Simulation summary

Y-Rh-Zn-In compound YRh₄ZnIn₂ in P4/mmm, (001) slab, terminated by a half layer of Rh over ZnIn and, on the other side, terminated by a half layer of Rh over YIn
functional: r2SCAN
average surface energy: 1.88 J m⁻²
mean direction-averaged surface stress (tensile positive): 0.4 N/m

MgW₂O₆ (magnesium tungsten oxide) in Pmn2₁, (100) slab, terminated by 2 O over 2 W and, on the other side, terminated by MgO₂ over 2 O
functional: r²SCAN+U
average surface energy: 1.09 J m⁻²
height of occupied surface states above the valence-band maximum (VBM): 0.61 eV
mean direction-averaged surface stress (tensile positive): -0.5 N/m

MgGeP2 in I-42d, (101) surface, ending in half a plane of P over Mg
functional: r2SCAN
average surface energy: 0.93 J m⁻²
E_CBM − ESS (lowest unoccupied surface state): 0.57 eV
mean direction-averaged surface stress (tensile positive): 2.5 N/m

Mn-Fe-Ga compound MnFe₁₄Ga in Cmmm, (001) slab, terminated by 2 Fe over 2 Fe and 4 Fe and, on the other side, terminated by MnFe₂Ga over 2 Fe
functional: r2SCAN
average surface energy: 2.11 J m⁻²
mean direction-averaged surface stress (tensile positive): 1.4 N/m